DFT results

DFT-PBE predicts that TiSi₂O₆ in C2, No. 5 ((001) in-plane biaxial strain of +1.5%, no out-of-plane cell relaxation) (remark: doubtful) has a CBM effective mass of 4.03 mₑ. BLYP gives FeCoZnSi in F4̄3m, No. 216 (under 3 GPa) a N(EF) of 1.316 states/eV per atom, a Fermi-surface average of vF of 1.998 10⁵ m/s, a DOS spin polarization near EF of -69.99 % and a maximum local spin moment of 2.470 Bohr magnetons. DFT (LDA) predicts that ScAlO₃ in Imma, No. 74 has a calculated Eg (direct) of 3.433 eV. MACE-MPA-0 (machine-learned potential) gives MoSiC₂ in P3m1, No. 156 a softest optical mode frequency at q = 0 (negative if unstable) of -90.81 cm^-1. DFT-PBEsol gives Cu₂PbSnTe₄ in I4̄, No. 82 ((100) in-plane biaxial strain of +2.4%, no out-of-plane cell relaxation) a mean density of states in a window of roughly ±0.2 eV centred on EF of 0.488 states/eV per atom, a strain energy Es of 9.578 meV atom⁻¹ and a half-trace of the in-plane stress tensor (compression negative) of 1.982 GPa. DFT-PBE predicts that Cd3In2SiO8 in Cm has a V/N of 13.8 A^3/atom. DFT (LDA) predicts that PbSiGe₂ in P3m1, No. 156 ((0001)-plane biaxial strain: -1.5%) (remark: doubtful: it includes the strain energy of another functional's geometry) has a strain energy Es of -7.370 meV atom⁻¹. DFT-PBEsol gives ZnSiN₂ in P3m1, No. 156 (uniaxial [0001] strain of +1%, laterally clamped) a softest optical mode frequency at q = 0 (negative if unstable) of 163.4 cm^-1. DFT-PBEsol predicts that Au₆AsPO₈ in P23, No. 195 (in the Ag₆AsPO₈ lattice) (remark: doubtful) has a mean density of states in a window of roughly ±0.4 eV centred on EF of 0.350 states/eV per atom. DFT (LDA) gives GaAlNP in P3m1, No. 156 a softest optical mode frequency at q = 0 (negative if unstable) of 75.48 cm^-1. PET-OMAD-S+D3(BJ) (machine-learned potential) predicts that SrHF in F-43m (-1.5% biaxial strain in the (001) plane) has a V/N of 15.3 A^3/atom. DFT-PBEsol predicts that Ba₃SrZr₂Nb₂O₁₂ in I4mm, No. 107 (uniaxial strain ∥ [001]: +1%) has a unit-cell parameter a of 5.806 Å, a lattice constant c of 16.63 Å, a density of 6.280 g/cm3, a ⟨dNN⟩ of 2.213 Å, a smallest first-neighbour distance of barium of 2.897 Å and a longest Ba bond length in the first coordination shell of 2.985 Å. PET-OMAD-S (machine-learned potential) gives PdHg₇ in Pmm2, No. 25 a V/N of 23.3 A^3/atom. DFT-PBE predicts that SnSiC₂ in P4̄m2, No. 115 has a V/N of 13.2 A^3/atom. MACE-MPA-0 (machine-learned potential) predicts that SrMgTe2 in P4/mmm (remark: without LO-TO splitting) has a highest Γ-point phonon frequency of 159 cm^-1. DFT-PBE predicts that Ni3TeO6-type ScMn₂SbO₆ (remark: not the ground state) has a heat of formation of -1.95 eV per atom.